{"formula": "AuNi", "sg": "P4/nmm, No. 129", "case": "(110) face, 8.0 Å thick film", "xc": "r2SCAN meta-GGA", "density of states within about 0.2 eV of the Fermi energy [states/eV per atom]": 0.648, "largest atomic spin magnetic moment [μ_B]": 0.856}
{"formula": "CuFeBr2I2", "sg": "P1", "xc": "B3LYP", "computed largest energy gap near the Fermi level [eV]": 2.212, "computed energy separation between the highest filled and lowest empty states [eV]": 2.212, "largest atomic spin magnetic moment [μ_B]": 3.822}
{"formula": "Pb2CaBr6", "case": "neutral lead vacancy in a sheet, cell size N_atoms = 27", "xc": "r2SCAN meta-GGA", "ionization potential [eV]": 7.1}
{"formula": "AuIrTi", "sg": "C2/m, No. 12", "case": "(100) face, 4.4 Å thick film", "xc": "optB88-vdW", "work function Φ [eV]": 4.8}
{"formula": "Cd3LiCsO4", "sg": "Cm, No. 8", "case": "(010) face, 7.5 Å thick film", "xc": "DFT (PBEsol)", "ionization potential [eV]": 4.7}
{"formula": "AuPtK5O2", "sg": "P4/mmm, No. 123", "xc": "r2SCAN meta-GGA", "computed energy separation between the highest filled and lowest empty states [eV]": 0.079}
{"formula": "MoAlSb", "sg": "I4mm", "xc": "SevenNet-0 (machine-learned potential)", "mean atomic volume [Å^3/atom]": 18}
{"formula": "CuAu6", "sg": "P4/mmm, No. 123", "case": "neutral gold vacancy (12-fold site), Cu-rich limit, 28-atom supercell", "xc": "SevenNet-l3i5 (machine-learned potential)", "formation energy E_f [eV]": 0.5}
{"formula": "Nb2TiC2", "sg": "C2/c, No. 15", "case": "(110) face, 17.8 Å thick film", "xc": "SG4", "density of states within about 0.2 eV of the Fermi energy [states/eV per atom]": 0.562}
{"formula": "MgBe2P2", "sg": "P-3m1", "xc": "HSE06 hybrid DFT", "mean atomic volume [Å^3/atom]": 14}
{"formula": "Ir2ZnAl", "sg": "Fm-3m", "case": "(110) surface, 8.5 Å film", "xc": "DFT (PBEsol)", "computed bandgap [eV]": 0.0}
{"formula": "Ca5Pb3", "sg": "P63/mcm", "case": "(10-11) surface, 10.4 Å film", "xc": "HSE12s", "remark": "doubtful: the gap is so narrow that the bands may be crossed or inverted", "computed smallest valence-to-conduction band gap at the same k-point [eV]": 0.219}
{"formula": "SnSi4", "sg": "I-4m2", "case": "neutral Sn vacancy, 30-atom cell", "xc": "HSE06 hybrid DFT", "computed energy separation between the highest filled and lowest empty states [eV]": 0.000}
{"formula": "Ga2Pd9Ta", "sg": "I4/mmm, No. 139", "xc": "BEEF-vdW", "computed bandgap [eV]": 0.0}
{"formula": "TaNb2N3", "sg": "P21/m", "case": "H substituting for N (next to 2 Nb and 4 Ta), 1 in 12", "xc": "DFT (PBEsol)", "density of states within about 0.4 eV of the Fermi energy [states/eV per atom]": 0.339}
{"formula": "ZrTl2Br6", "sg": "R-3, No. 148", "case": "hafnium-on-zirconium substitution, substituted fraction x = 1/4", "xc": "Hartree-Fock", "computed largest energy gap near the Fermi level [eV]": 10.05, "computed energy separation between the highest filled and lowest empty states [eV]": 10.05}